GeSi4 (C2, #5), neutral O interstitial, in the germanium-rich limit, using a cell of 30 atoms
functional: MACE-MPA-0 (machine-learned potential)
formation energy: -2.57 eV

GeSi3 (P3m1), neutral Si vacancy (site 9 of 9), 36-atom cell, Si-rich
functional: DFT (PBEsol)
remark: doubtful
formation energy: 2.61 eV

GeSi2N4 (Imma), neutral H interstitial, 28-atom cell, from the pure elements
functional: DFT (PBEsol)
formation energy: 2.50 eV

CuPt (P4/mmm, #123), neutral missing Pt atom (next to 4 Cu and 8 Pt), in the platinum-rich limit, using a cell of 24 atoms
functional: r²SCAN+rVV10
remark: doubtful: it includes the strain energy of another functional's geometry
formation energy: 1.51 eV